{"formula": "α-MoSi2", "sg": "I4/mmm", "case": "(001) surface, 7.8 Å film", "expt.": "MoSi2 (I4/mmm): work function 4.73 eV", "xc": "DFT (PBEsol)", "work function [eV]": 4.50}
{"formula": "monoclinic Nb2Cr2CN", "sg": "P2_1/m", "case": "(010) surface plane, 7.6 Å film", "xc": "DFT (PBEsol)", "remark": "doubtful", "magnetic moment [μB per atom]": 0.18}
{"formula": "Si", "sg": "Ia-3", "case": "(110) surface, 7.1 Å film, hydrogen-capped", "xc": "RPBE", "remark": "doubtful: it includes the strain energy of another functional's geometry", "surface energy relative to the bulk and H2 molecules [J/m²]": 0.130}
{"formula": "trigonal magnesium cadmium telluride (MgCdTe2)", "sg": "P3m1", "case": "neutral missing magnesium atom, 36-atom cell, from the pure elements", "xc": "MACE-MPA-0 (machine-learned potential)", "formation energy [eV]": 2.28}
{"formula": "Al4TeSeS2", "case": "sheet", "xc": "PBE0+D3(BJ)-ATM", "calculated band gap [eV]": 2.90}
{"formula": "SnSi2Ge3", "sg": "I-4m2", "case": "(100) surface, 4.1 Å film, hydrogen-capped", "xc": "HSE06@PBE", "ionization energy [eV]": 5.09}
{"formula": "monoclinic SnGe2Si3N8", "sg": "Pm", "xc": "PET-OMat-S (machine-learned potential)", "formation energy [eV per atom]": -0.51}
{"formula": "BGaAlP3", "sg": "Imm2", "case": "(010) surface, 7.2 Å film", "xc": "DFT (PBEsol)", "mean distance to the nearest neighbour [Å]": 2.152, "distance between the film's outermost nuclei [Å]": 5.842, "shortest distance between two atoms [Å]": 1.925}
{"formula": "tetragonal Si3C2Ge", "sg": "I-4m2", "xc": "DFT (r2SCAN)", "volume [Å³ per atom]": 13.2}
{"formula": "tetragonal lithium zinc cadmium phosphide (Li2ZnCdP2)", "sg": "P-4m2", "case": "tin replacing phosphorus, 25% Sn", "xc": "DFT (PBE)", "lattice constant a [Å]": 4.284, "lattice constant c [Å]": 6.193, "mean distance from the doped site to its 8 nearest neighbours [Å]": 2.754, "change in volume per atom [%]": 8.308}
{"formula": "trigonal InGaNAs", "sg": "P3m1", "case": "neutral interstitial copper, 36-atom cell, from the pure elements", "xc": "DFT (PBEsol)", "formation energy [eV]": 1.57}
{"formula": "GeSiO4", "sg": "P21", "case": "(001) surface, 14.1 Å film", "xc": "DFT (PBEsol)", "electron affinity [eV]": 5.21}